At the r²SCAN level, omega-phase titanium (remark: doubtful: it includes the strain energy of another functional's geometry) shows an energy with respect to the hexagonal close-packed structure of -16.18 meV atom⁻¹.

At the MEAM (force field) level, platinum (space group Im-3m) shows an energy with respect to the hexagonal close-packed structure of 253.5 meV atom⁻¹.

According to GFN1-xTB (tight binding), 4H hexagonal metallic silver (initially P63/mmc) has an energy with respect to the hexagonal close-packed structure of -1.76 meV atom⁻¹.

According to PET-OMAD-S (machine-learned potential), body-centered cubic palladium has an energy with respect to the hexagonal close-packed structure of 30.02 meV atom⁻¹.

At the GGA-PBEsol level, Co (space group Im-3m) (remark: doubtful: it includes the strain energy of another functional's geometry) shows an energy with respect to the hexagonal close-packed structure of 139.8 meV atom⁻¹.

At the AM05 level, face-centered cubic beryllium (remark: doubtful: it includes the strain energy of another functional's geometry) shows an energy with respect to the hexagonal close-packed structure of 79.16 meV atom⁻¹.